formula & symmetry & case & theory & remark & result \\
\hline
AsBi$_3$Sc$_8$Te$_4$ & R$\bar{3}$m & v$_{Bi}^{0}$, 32 atoms/cell & DFT (PBEsol) & - & density of states N(E) averaged over approximately E$_F$ ± 0.4 eV 0.591 states/eV per atom \\
LaFe2Si & R-3m & (11-20) surface, 4.0 Å film & DFT (PBEsol) & - & density of states N(E) averaged over approximately E$_F$ ± 0.2 eV 1.086 states/eV per atom; spin polarization around the Fermi energy -15.50 %; maximum site-projected spin moment 1.839 μB \\
Cu$_2$MoTi$_5$ & I4/mmm & v$_{Mo}^{0}$, 32 atoms/cell & r2SCAN meta-GGA & - & density of states N(E) averaged over approximately E$_F$ ± 0.4 eV 1.313 states/eV per atom \\
VHfTaC3 & I4mm & (100) surface, 6.3 Å film & HSE06 hybrid DFT & - & density of states N(E) averaged over approximately E$_F$ ± 0.2 eV 0.393 states/eV per atom \\
Cr$_3$Pd & Pm$\bar{3}$n & - & r2SCAN meta-GGA & doubtful: the cells may be in different spin or electronic states, so their differences needn't come from the stated change & density of states N(E) averaged over approximately E$_F$ ± 0.4 eV 1.327 states/eV per atom \\
GeMgP$_4$SiZn & I$\bar{4}$ & - & DFT-LDA & - & calculated electronic band gap 1.20 eV \\
As$_2$HfLa & R$\bar{3}$m & - & PET-OMat-S (machine-learned potential) & - & ΔE$_f$ -1.27 eV per atom \\
SrNiO3 & Pm-3m & Zn substituting for Ni, 1 in 8 & HSE06 hybrid DFT & doubtful: the cell isn't fully relaxed & energy of substitution 1.53 eV \\
RhTa(100) slab & Pmma & 20.4 Å thick & WC & - & density of states N(E) averaged over approximately E$_F$ ± 0.2 eV 0.736 states/eV per atom \\
Zr2PdSb3 & P-4m2 & Ti substituting for Zr, 25% Ti & HSE06 hybrid DFT & - & density of states N(E) averaged over approximately E$_F$ ± 0.4 eV 0.416 states/eV per atom \\
Li2PdTeO6 & R3 & Sb substituting for Te, 1 in 4 & r²SCAN+rVV10 & - & calculated largest gap near E$_F$ 2.180 eV; calculated gap between the highest occupied and lowest unoccupied levels 0.000 eV \\
TaNbW6 & Cmmm & neutral C interstitial, 32-atom cell, from the pure elements & r²SCAN+D3(BJ)-ATM & - & ΔE$_f$ 1.08 eV \\
Ir4P5N3 & P1 & - & DFT-LDA & - & energy relative to the composition-weighted average of IrN$_2$ and IrP$_2$ in their P21/c forms 147.1 meV/atom \\
Nb$_2$Se$_9$ & C2/c & v$_{Se}^{0}$ (site 2 of 5), 44 atoms/cell & r²SCAN+D3(BJ) & - & calculated largest gap near E$_F$ 0.484 eV; calculated gap between the highest occupied and lowest unoccupied levels 0.484 eV \\
As$_2$Be$_2$Sb$_2$SiSn & P1 & - & PET-MAD-S 1.6 (machine-learned potential) & - & transverse elastic wave velocity in the polycrystal 2.877 km s⁻¹; θ$_D$^el 332.4 K \\
Li$_2$MgO$_4$Ti(100) slab & I$\bar{4}$m2 & 4.0 Å thick & DFT (PBEsol) & - & E$_{vac}$ − E$_{CBM}$ 2.14 eV \\
HfN$_4$NbZr$_2$(110) slab & P4/mmm & 6.7 Å thick & DFT (PBEsol) & - & surface energy per unit area 1.63 J m-2 \\
Pd8In & I4/mmm & (110) surface, 17.6 Å film & BEEF-vdW & - & density of states N(E) averaged over approximately E$_F$ ± 0.2 eV 1.243 states/eV per atom \\
beta-Sn3N4 & P63/m & - & MACE-MPA-0 (machine-learned potential) & - & ΔE$_f$ 0.24 eV per atom \\
Hg$_3$Se$_4$Sn & I$\bar{4}$2m & In$_{Hg}$ (site 2 of 2), 1 out of 12 & rev-vdW-DF2 & - & calculated largest gap near E$_F$ 0.202 eV; calculated gap between the highest occupied and lowest unoccupied levels 0.000 eV \\
BiF$_2$Sr$_2$ & I4/mmm & v$_{Sr}^{0}$, 25 atoms/cell & HSE06 hybrid DFT & - & density of states N(E) averaged over approximately E$_F$ ± 0.4 eV 0.139 states/eV per atom \\
Hf$_4$Pd(110) slab & I4/mmm & 4.5 Å thick & MACE-MPA-0 (machine-learned potential) & - & surface energy per unit area 1.55 J m-2 \\
η-N$_2$Ti$_3$(11$\bar{2}$0) slab & R$\bar{3}$m & 7.5 Å thick & PET-MAD-S 1.6 (machine-learned potential) & - & surface energy per unit area 2.91 J m-2 \\
C$_6$Hf$_3$Nb$_2$Ta & C2/m & - & DFT (PBEsol) & - & mean atomic volume 11.5 A^3/atom \\